{"formula": "CaO:Sr (rock salt, 2 Sr_Ca in 16 f.u.)", "case": "one special quasirandom structure, stress-free", "xc": "GGA-PBEsol", "remark": "not checked against measurements", "total energy minus that of 0.875 rock-salt CaO + 0.125 rock-salt SrO [meV per formula unit]": 29.1}